Computed values

We ran DFT-PBEsol on Mg4La4BiAs3O2 in Amm2 and found that its E_f is -1.47 eV/atom.